Simulation summary

With PBEsol, we obtain for substitutional Nb on the Cu site at the 1/2⟨110⟩ 60° dislocation in copper (space group No. 225) (b = 1/2⟨110⟩, line direction ⟨110⟩, slip plane (111), defect spacing of 7.6 Å along the line) a distance between Nb and its closest neighboring atom in the bulk of 2.55 Å and a Löwdin charge of Nb in the bulk of -0.55 e.
With ωB97M-V//ωB97X-D3(BJ), we obtain for the product complex of the gas-phase ligand exchange IrCl3 + SiH2Cl2 → IrHCl2 + SiHCl3 (triplet) (remark: not checked against measurements; strong spin-orbit coupling is left out) an enthalpy relative to the separated reactants at 298 K of -145.9 kJ/mol.
Calculations on the F-43m phase of AlAs with O-for-As substitution at 6.25% of the As positions (doping level 1.4×10²¹ cm⁻³) (neutral dopants in a periodic supercell, lattice constants fixed at the undoped r2SCAN values, 3m site symmetry, without SOC) with r²SCAN (remark: not checked against measurements) yield a supercell magnetic moment per dopant atom of 1 μ_B, an O local moment of 0.06 μ_B and a mag. moment on the atoms bonded to O of 0.17 μ_B.
Calculations on a Ga atom (bonded to 4 O at 1.81 to 1.86 Å) in non-crystalline In–Ga–Zn oxide with [In]:[Ga]:[Zn] = 3:2:1 (pristine, quenched model 7) with HSE06 on r²SCAN geometries (remark: such values missed their lab check; a learned potential made the glass; the sign means little, as η is near 1) yield a quadrupole interaction constant C_Q of the ⁷¹Ga nucleus of -9.1 MHz.
With r²SCAN, we obtain for Be migration by the vacancy mechanism in TaN (space group P-6m2) (on N's site, paired with a vacancy of N) a Bader atomic charge of beryllium in the transition-state configuration of 0.90 e, a Be magnetic moment at the saddle point of 0 μ_B, a saddle-point relaxation volume of 7.5 Å3 and a d_min(Be-Ta) at the TS of 2.19 Å.
Calculations on an O atom (bonded to 4 In at 2.04 to 2.30 Å) in amorphous oxide of In and Zn in the atomic ratio 5:1 (pristine, quenched model 6) with r²SCAN (remark: such values missed their lab check; a learned potential made the glass) yield an oxygen-17 quadrupolar coupling C_Q of 2.68 MHz and an asymmetry parameter η of the electric field gradient tensor of 0.80.
Calculations on H2O(ads) on Rh(111) with an initial acetylacetonate coverage of 1.9 per nm² (1.57 nm² cell, acac: acetylacetonate) with optB88-vdW//rev-vdW-DF2 (remark: the same calculation in rev-vdW-DF2 missed its lab check on clean surfaces) yield an adsorption energy (negative values indicate binding) of -0.84 eV.
Calculations on the first Si-N cleavage intermediate (silicon nitride cluster model Si(NH2)3-NH2, etching species OH⁻, aqueous) (6 further explicit waters, etchant at 1 mol/L, associative path; at this point: adduct) with ωB97M-V/SMD//B3LYP-D4 yield a Wiberg index of the scissile Si–N bond to the leaving group of 0.60, a charge of the central Si in Knizia's intrinsic atomic orbital scheme of 1.69 e, an IAO partial charge of the leaving nitrogen atom of -1.00 e and a Si-O Wiberg bond order (new bond) of 0.47.
Calculations on Ge(110):H with one H on every top-layer Ge atom, after uptake of 1.5 HCl per nm² (1.36 nm² surface cell) with RPBE//r²SCAN+rVV10 (remark: a rebuilt layer, which a real surface needn't reach; r2SCAN+rVV10 missed its lab check on level shifts) yield a vacuum level shift relative to the unmodified surface, referenced to the electrostatic potential deep in the slab of 0.42 eV.
Calculations on dissociation of adsorbed AlH(CH3)2 into adsorbed AlH(CH3) and CH3 on the Al-terminated (001) surface of θ-CuAl2 carrying 2.2 1-dimethylamino-2-propoxide (dmap) ligands per nm² (1.83 nm² cell, dmap: 1-dimethylamino-2-propoxide) with r²SCAN+rVV10//rev-vdW-DF2 (remark: the same calculation in rev-vdW-DF2 missed its lab check on clean surfaces' barriers; the surface itself rearranges; the layer rearranges into a higher form than its reference, and a lower one may exist) yield a reverse activation barrier from the separately adsorbed products of 1.07 eV and a transition-state energy referenced to the vapor-phase reactant of -0.71 eV.
Calculations on a Si atom (bonded to 2 O at 1.61 to 1.64 Å, 1 N at 1.70 Å and 1 Si at 2.42 Å; 1.3 Å from the defect's centre; 0.1 Å into the amorphous Si3N4 from the interface) at an O vacancy (charge -1; spin moment 1 μB; 0.3 Å into the amorphous Si3N4 from the interface) in a stack of SiO2-on-Si3N4 structure with r²SCAN ΔSCF on HSE06 geometries (remark: atoms' shifts narrowly missed their lab check; one small model of the interface; the mean of any spin-split line; the carrier is trapped on other atoms nearby; the frozen core made Si's shifts 12% too large in test molecules) yield a Si 2p core-electron binding energy shift (ΔCEBE), zeroed at the interior average of the amorphous Si3N4 film without the defect of -0.59 eV.
Calculations on the reaction CH2CCHCC* → CHCCHCC* + H* on Al-terminated NiAl(100) with harmonic transition-state theory on RPBE//rev-vdW-DF2 yield a log10 of the rate constant of the forward reaction in s⁻¹ at 200 °C of 6.5, a log10 of the rate constant of the forward reaction in s⁻¹ at 300 °C of 7.8, a log10 of the rate constant of the forward reaction in s⁻¹ at 400 °C of 8.7 and a log10(k_rev/s⁻¹) at 300 °C, per site at unit coverages of 2.4.
Calculations on a vanadium atom occupying an In lattice site in indium nitride (charge +2, defect conc. 1E20 cm-3, w/o free-carrier scattering) with HSE06 (partly with r²SCAN force constants) + T-matrix and Boltzmann transport (remark: the same calculation in r2SCAN missed its lab check on dopants that give free carriers; the change in the bonds probably reaches beyond the atoms calculated; from a small supercell, whose images affect the defect strongly) yield an average phonon-defect relaxation rate 1/τ at 0.5 THz, mass mismatch only of 0.0054 ns⁻¹, an average phonon-defect relaxation rate 1/τ at 1 THz, mass mismatch only of 0.084 ns⁻¹, an average phonon-defect relaxation rate 1/τ at 1.5 THz, mass mismatch only of 0.41 ns⁻¹, an average phonon-defect relaxation rate 1/τ at 2 THz, mass mismatch only of 1.3 ns⁻¹, an average phonon-defect relaxation rate 1/τ at 3 THz, mass mismatch only of 12 ns⁻¹ and an average phonon-defect relaxation rate 1/τ at 4 THz, mass mismatch only of 33 ns⁻¹.
Calculations on a N atom occupying an O lattice site complexed with a N atom occupying an O lattice site (N(O)–N(O)) in baddeleyite-type hafnium oxide (first O site 3-coordinate by Hf, mean 2.08 Å, second O site 3-coordinate by Hf, mean 2.08 Å, spin-only moments 2 μB (charge +2) and 1 μB (charge +1)) with r²SCAN + one-dimensional multiphonon theory with HSE06 coupling (remark: the spin is unsure; other routes probably dominate; depends on where the coupling is taken; such values missed their lab check badly, and real capture can be far faster) yield an electron capture cross section by direct multiphonon emission at 300 K for the defect in charge state +2 of 6.1e-23 cm².
With rev-vdW-DF2, we obtain for an ordered monolayer of the thiol C8H18S (R-SH → RS* + ½ H2, R = octyl) on clean Al(111) (molecules packed at 4.15 per nm², 2 to a cell) (remark: this kind of calculation missed its lab check; such tilts were far too large) an average inclination of the tails to the substrate normal of 41 deg.
Calculations on gaseous InH2(NH3) (name: amminedihydridoindium) with binary-encounter-Bethe (BEB) theory on G0W0 levels//ωB97X-D3(BJ) (remark: not checked against measurements) yield a total EI cross section (8 eV) of 0.384 Å², a total EI cross section (10 eV) of 0.942 Å², a total EI cross section (12 eV) of 1.77 Å², a total EI cross section (15 eV) of 3.02 Å², a total EI cross section (20 eV) of 4.77 Å² and a total EI cross section (30 eV) of 7.16 Å².
With ωB97M-V//ωB97X-D3(BJ), we obtain for the gas-phase protolysis RuO(OH)2F2 + H2O → RuO(OH)3F + HF an Eckart-barrier tunneling enhancement factor at the highest saddle point at 100 °C of 1.3, an Eckart-barrier tunneling enhancement factor at the highest saddle point at 200 °C of 1.2, an Eckart-barrier tunneling enhancement factor at the highest saddle point at 300 °C of 1.1 and an Eckart-barrier tunneling enhancement factor at the highest saddle point at 400 °C of 1.1.
With binary-encounter-Bethe (BEB) theory on G0W0 levels//ωB97X-D3(BJ), we obtain for gaseous ZnMe2(PMe3) (name: dimethyl(trimethylphosphine)zinc) (remark: not checked against measurements) an electron-impact ionization rate constant (Maxwellian EEDF, T_e = 2 eV) of 7.8e-16 m³/s, an electron-impact ionization rate constant (Maxwellian EEDF, T_e = 3 eV) of 5.4e-15 m³/s, an electron-impact ionization rate constant (Maxwellian EEDF, T_e = 5 eV) of 3.2e-14 m³/s and an electron-impact ionization rate constant (Maxwellian EEDF, T_e = 10 eV) of 1.6e-13 m³/s.
With PBEsol on r²SCAN geometries, we obtain for substitutional Ag on the Ti site in amorphous Ru50Ti50 (unweighted average over sites) (remark: the same calculation in r2SCAN missed its lab check; a learned potential made the glass; only 1 site gave a value; sites were chosen for an easy hop of the host's atom) an excess activation energy of vacancy-mediated hopping over Ti's own (hop barrier difference less vacancy binding) of -0.33 eV.
With transition-state theory on HSE06-D3(BJ)//r²SCAN+rVV10, we obtain for the reaction O-H* + O-SiHMe2* → (O)2SiMe2* + H2 (later ligand exchange; following O-H* + SiH2Me2 → O-SiHMe2* + H2; the grafted Si is bonded to one O of the surface) on amorphous SiO2 with a surface OH concentration of 4.1 per nm² (1.45 nm² surface cell) (remark: r2SCAN+rVV10 missed its lab check on barriers; one patch of a glass that a learned potential made) a log10[k(100 °C)/s⁻¹] of -9.9, a log10[k(200 °C)/s⁻¹] of -5.4, a log10[k(300 °C)/s⁻¹] of -2.6 and a log10[k(400 °C)/s⁻¹] of -0.5.
Calculations on a surface Ti atom (bonded to 8 Si, and to S of the adsorbate; level with the adsorbate-free surface's top heavy atom) beside reacted SO2 (split into 2 × O (on Si and Ti) and S (on Si and Ti)) on clean C54-TiSi2(001) (adsorbed at a surface density of 0.64 × 10¹⁴ per cm²) with RPBE ΔSCF on r²SCAN+rVV10 geometries (remark: its lab check passed, but had no case like this; the thin slab distorts; the surface is metastable, as it has a lower form; other products may be lower) yield a Ti 2p3/2 core-level shift with respect to the substrate line of 0.56 eV.
With r²SCAN-D4//ωB97X-D3(BJ), we obtain for the gas-phase reaction MoCp2 + SiH(OSiH3)3 → MoH(Si(OSiH3)3)Cp2 (second reactant: a molecular model of a hydride; surface modeled: silica) (remark: not checked against measurements; spin-contaminated) a 298 K activation enthalpy for the singlet channel measured from the separated-reactant asymptote of 11.9 kJ/mol.
With ωB97M-V//ωB97X-D3(BJ), we obtain for gaseous Hf(OMe)4(py) (name: tetramethoxo(pyridine)hafnium) an O 2p weight in the hole orbital created by vertical ionization of 79 %, a H 1s weight in the hole orbital created by vertical ionization of 13 %, a C 2p weight in the hole orbital created by vertical ionization of 5 % and a root-mean-square (RMS) radius of the orbital from which the electron is removed in vertical ionization of 2.4 Å.
Calculations on a substitutional Ga impurity complexed with a substitutional S impurity (Ga(Si)–S(Si)) in silicon (charge 0, spin 1/2, about C3v symmetry, nucleus: Si with 4 Si at 2.35 to 2.37 Å, 3.78 Å from the atom with the most spin, mean of 6 alike) with PBEsol on HSE06 geometries (remark: probably depends on the cell's size) yield a Voronoi spin population of the atom of 0.013 electrons.